DFT results

[r2SCAN+rVV10] calcium iodide (CaI2) (space group R-3m, No. 166), neutral native Ca interstitial (Ca_i), 36-atom supercell: total spin moment per cell = 0.000 μ_B, highest spin magnetic moment among all atomic sites = 0.000 μ_B
[DD-r2SCANH] NaAg2AsO4 (space group I-42m, No. 121), Si on the As site (SiAs), 1 of 4 replaced (remark: doubtful: a hybrid seldom loses a moment, so this one has probably kept a false state from its start): calculated largest spacing between adjacent energy levels near the Fermi level = 2.347 eV, calculated energy of the lowest unoccupied state relative to the highest occupied state = 0.000 eV, total spin moment per cell = 0.000 μ_B, highest spin magnetic moment among all atomic sites = 0.000 μ_B
[PET-OMat-S (machine-learned potential)] Ti4AlSiC2 (space group P-6m2, No. 187): ΔE_f = -0.8 eV per atom
[BEEF-vdW] RhCoPt2 (space group R-3m, No. 166), (11-20) face, slab thickness = 8.1 Å (remark: doubtful: it includes the strain energy of another functional's geometry): surface formation energy = 2.0 J/m2
[r2SCAN] SnGeSi2O8 (space group Pm, No. 6), N on the O site (NO) (site 2 of 8), 12.5% N doping (remark: doubtful): highest spin magnetic moment among all atomic sites = 0.605 μ_B
[PBEsol] La5In3 (space group I4/mcm, No. 140), (101) face, slab thickness = 11.0 Å: N(E) within ~0.2 eV of E_F = 1.217 states/eV per atom
[HSE03] CZTSe (Cu2ZnSnSe4) (space group I-42m, No. 121) (remark: doubtful): calculated largest spacing between adjacent energy levels near the Fermi level = 0.527 eV [experiment: Cu2ZnSnSe4 (I-4): band gap 1.04 eV]
[HSE06] RhCoZnAl (space group F-43m, No. 216) (remark: doubtful: it includes the strain energy of another functional's geometry): ΔE_f = -0.5 eV per atom
[r2SCAN+SOC] La2Rh4GaSn3 (space group C222, No. 21), Pb on the Sn site (PbSn) (4-fold site), 1 of 9 replaced (remark: doubtful: it includes the strain energy of another functional's geometry): energy of substitution = 0.8 eV
[r2SCAN] Ti3InN (space group Pm-3m, No. 221), Al on the In site (AlIn), 1 of 8 replaced: energy of substitution = -0.5 eV
[r2SCAN] GaAl2P3 (space group P63mc): cell length a = 3.854 Å, cell length c = 19.04 Å
[HSEsol] Ni7RhPd2 (space group C2, No. 5): volume per atom = 12 Å3/atom